Simulation summary

Formula  System  Functional  Remark  Result
reaction Ir(EtCp)(chd)* → Ir(EtCp)* + chd* on Ir(211) precovered with 7.7 CO per nm²  1.82 nm² cell, chd: 1,3-cyclohexadiene  optB88-vdW//rev-vdW-DF2  the same calculation in rev-vdW-DF2 missed its lab check on clean surfaces' barriers; the barrier may be far too high, as the path may not begin at the reactant's lowest pose; the saddle has no imaginary mode on a rigid slab  energy of the transition state relative to the gas-phase reactant -0.79 eV
the reaction Ni(Me-amd)2* → Ni(Me-amd)* + Me-amd* on Al/Ni-terminated NiAl(110) precovered with 21.9 Ni per nm²  1.64 nm² cell, Me-amd: N,N'-dimethylacetamidinate  RPBE//rev-vdW-DF2  may include the slab's own magnetism; DFT didn't follow the whole path  energy of the transition state relative to the gas-phase reactant -1.85 eV
dissociation of adsorbed CH3CH2OH into adsorbed CH2CH2OH and H on O-precovered Mo(110) (10.7 O atoms per nm²)  slab cell with a surface area of 1.12 nm²  rev-vdW-DF2  this method missed its lab check on clean surfaces' barriers; the layer has a lower arrangement that the search missed; the layer rearranges into a higher form than its reference, and a lower one may exist; any barrier to entering the layer is left out  energy of the transition state relative to the gas-phase reactant -0.16 eV
the reaction H2O2* → OOH* + H* on Rh(111) precovered with 3.0 CH2CHCH2 per nm²  1.01 nm² cell  optB88-vdW//rev-vdW-DF2  the same calculation in rev-vdW-DF2 missed its lab check on clean surfaces' barriers; any barrier to entering the layer is left out; a reactant or product has no intact minimum  energy of the transition state relative to the gas-phase reactant -0.14 eV
the reaction N2H4* → NH2NH* + H* on Ru(0001) precovered with 2.0 tmm per nm²  1.02 nm² cell, tmm: trimethylenemethane  RPBE//rev-vdW-DF2  any barrier to entering the layer is left out  energy of the transition state relative to the gas-phase reactant 0.57 eV
formation of SiHCl2* and H* from SiH2Cl2* on the Ni/Si-terminated NiSi(111) slab with CO preadsorbed at a surface density of 8.6 nm⁻²  slab cell with a surface area of 1.16 nm²  RPBE//rev-vdW-DF2  the barrier may be too high, as the path starts above the reactants' lowest state  energy of the transition state relative to the gas-phase reactant 2.38 eV; energy of the transition state less that on the clean surface, both relative to the gas 1.89 eV
the reaction HI* → H* + I* on Si-terminated NbSi2(10-12) precovered with 7.8 F per nm²  1.53 nm² cell  RPBE//rev-vdW-DF2  the layer has a lower arrangement that the search missed; the barrier may be too high, as the path starts above the reactants' lowest state; the surface itself rearranges; counts from the reactant's rearranged layer; the top may be too high, as its layer is in a higher form than the reactant's; any barrier to entering the layer is left out  energy of the transition state relative to the gas-phase reactant 0.95 eV
the reaction Ti(C6H6)2* → Ti(cyclo[CCHCHCHCHCH])(C6H6)* + H* on Si-terminated C54-TiSi2(111) precovered with 7.7 CH3 per nm²  1.82 nm² cell  RPBE//rev-vdW-DF2  the surface itself rearranges; the layer rearranges into a higher form than its reference, and a lower one may exist; the barrier may be too low, as DFT didn't follow the whole path  energy of the transition state relative to the gas-phase reactant 4.68 eV